gas-phase reaction CHI3 → CI3 + H
functional: PBE0-D3(BJ)
length of the C-H bond to the dissociating ligand before dissociation: 1.083 Å
Wiberg-Mayer bond order to the leaving group (total): 0.92
k_rel (relaxed force constant) of the bond undergoing dissociation: 559 N/m
sum of Bader atomic charges over the leaving ligand in the reactant: 0.12 e
electronic dissociation energy to unrelaxed fragments: 408 kJ mol⁻¹

gas-phase reaction CH3I → CH2I + H
functional: PBE0-D3(BJ)
length of the C-H bond to the dissociating ligand before dissociation: 1.085 Å
Wiberg-Mayer bond order to the leaving group (total): 0.94
k_rel (relaxed force constant) of the bond undergoing dissociation: 551 N/m
sum of Bader atomic charges over the leaving ligand in the reactant: 0.05 e
electronic dissociation energy to unrelaxed fragments: 465 kJ mol⁻¹